Formula  System  Functional  Remark  Surface-normal component of the infrared intensity per cell [km/mol]
low-cristobalite SiO₂(101) (single-silanol coverage: 4.9 nm⁻²)  band of the O-H stretch of weakly hydrogen-bonded OH bonded to Hf and Si (one mode per cell) at the reacting site after the step O-HfI3* + NH3 → O-HfI2(NH2)* + HI (earlier: HfI4 binds at O-H and loses I as HI), supercell cross-section 1.6 nm²  rev-vdW-DF2  not checked against measurements; the product may have lower forms  19